ordered Ba0.5Sr0.5F2 (P21/m, #11) / DFT (r2SCAN) / formation enthalpy: -4.2 eV per atom